Computed values

Within r²SCAN+U, MnBaLiO3 (space group #63) is found to have an electron effective mass m* of 1.80 m_0.
Within r²SCAN+U, TiMnO4 (space group #119) is found to have an electron effective mass m* of 0.33 m_0.
VGaBr4 (space group #12) was studied in r²SCAN+U+rVV10, where its electron effective mass m* equals 1.80 m_0.
Within r²SCAN+rVV10, InCdTmCl6 (space group #163) is found to have an electron effective mass m* of 0.71 m_0.
Within r²SCAN+rVV10, TeOF2 (space group #29) is found to have an electron effective mass m* of 0.71 m_0.
C24H24FeN6O2S2 (space group #2) was studied in r²SCAN+rVV10, where its electron effective mass m* equals 3.70 m_0.
Within r²SCAN+rVV10, NpTlRb2S4 (space group #10) is found to have an electron effective mass m* of 4.20 m_0.
Within DFT-r2SCAN, Sn2CaRa3O6 (space group #164) is found to have an electron effective mass m* of 0.63 m_0.
Ir3Nb2MgSb3 (space group #9) was studied in DFT-r2SCAN, where its electron effective mass m* equals 0.61 m_0.
Within r²SCAN+rVV10, C12H16B2CaO6 (space group P-1) is found to have an electron effective mass m* of 2.20 m_0.
Within DFT-r2SCAN, PdLiKF5 (space group #15) is found to have an electron effective mass m* of 9.10 m_0.
Li4As2O7 (space group P-1) was studied in DFT-r2SCAN, where its electron effective mass m* equals 0.63 m_0.
Within r²SCAN+U, FeKCl3 (space group #62) is found to have an electron effective mass m* of 48.00 m_0.
Within r²SCAN+rVV10, InSiPo (space group R-3m) is found to have an electron effective mass m* of 0.13 m_0.
Within r²SCAN+U, CrVO4-type TiPO4 (space group Cmcm) is found to have an electron effective mass m* of 4.80 m_0.
Within r²SCAN+rVV10, C16H24Cl4N2Pd (space group #5) is found to have an electron effective mass m* of 3.20 m_0.
PdCuCl6 (space group #12) was studied in r²SCAN+rVV10, where its electron effective mass m* equals 4.80 m_0.
Ca2Nb2O7 (calcium pyroniobate) (space group #2) was studied in DFT-r2SCAN, where its electron effective mass m* equals 13.00 m_0.
HgAs2S4 (space group #12) was studied in r²SCAN+rVV10, where its electron effective mass m* equals 0.41 m_0.
Within DFT-r2SCAN, AuSbF6 (space group P-1) is found to have an electron effective mass m* of 0.82 m_0.
Within DFT-r2SCAN, MnSrAsF (space group #129) is found to have an electron effective mass m* of 2.60 m_0.
Cs3BP2 (space group #15) was studied in r²SCAN+rVV10, where its electron effective mass m* equals 0.69 m_0.
Within r²SCAN+U, V2PaK2O7 (space group #12) is found to have an electron effective mass m* of 4.20 m_0.
Within r²SCAN+rVV10, C7H9NO2S (space group P1) is found to have an electron effective mass m* of 2.70 m_0.